The etch step *Y + *OH + HF(g) → *Y-F + H2O(g) (HF turning OH into H2O; once the site has reacted with 1 HF) on bare C-type (bixbyite) Y<sub>2</sub>O<sub>3</sub>(111) (1.94 nm² surface cell) was studied in r2SCAN+rVV10, where its Y-F distance at the transition state (a bond that the reaction forms) equals 2.70 Å, its O-H distance at the transition state (a bond that the reaction forms) equals 1.41 Å, its scissile F–H bond length in the transition structure equals 1.01 Å, its O-Y distance at the transition state (a bond that the reaction breaks, shortest of 3) equals 2.46 Å and its O-Y distance at the transition state (a bond that the reaction breaks, longest of 3) equals 2.77 Å.